DFT results

With ωB97M-V//ωB97X-D3(BJ), we obtain for gaseous VO(OMe) (name: methoxooxovanadium) (remark: not checked against measurements) a VEA of 1.03 eV, an adiabatic EA of 1.22 eV and a VDE of the anion of 1.33 eV.
Calculations on the gas-phase DEA pathway of Ir(OAc)3 with Ir(OAc)2⁻ as the ionic fragment and OAc as the neutral fragment with PBE0-D3(BJ)//ωB97X-D3(BJ) (remark: not checked against measurements) yield a thermochemical threshold Eth(0 K) of 2.15 eV.
Calculations on the reaction [C5H9O2]* + MoO2Cl2 → Cl* + [C5H9O2]MoO2Cl at a full inhibitor layer of pivalic acid (bound by tBuCOOH + NH2* → C5H9O2* + NH3; 3.4 per nm²) on amorphous Si3N4, surface groups: 4.3 NH2/nm² + 4.3 NH/nm² (1.16 nm² periodic slab, gas held at 10 Pa) with transition-state theory on HSE06-D3(BJ)//r²SCAN+rVV10 (remark: not checked against measurements; a higher saddle may lie on the way; an unconfirmed saddle; its edge-sharing tetrahedra may be unusually reactive; one patch of a glass that a learned potential made; the by-product is still bonded; the slab has a lower form; with estimated vibrations) yield a base-10 logarithm of the reverse rate coefficient in s⁻¹ at 400 °C of 6.0.
With HSE06 hybrid DFT, we obtain for interstitial O in amorphous In-Ga-Zn oxide (In:Ga:Zn = 1:1:4) (at a site where it rests at charge 0 as a peroxide ion, with O bonded to Zn at 2.09 Å, Zn at 2.48 Å, In at 2.58 Å, and O bonded to Zn at 2.07 Å, In at 2.20 Å, In at 2.23 Å, Fermi level at the conduction band minimum, against ½O2) (remark: a learned potential made the glass; not checked against measurements, and a related check on crystals missed; a single hole may be bound too weakly; one site in one model) an E_f (q = -1) of 0.37 eV.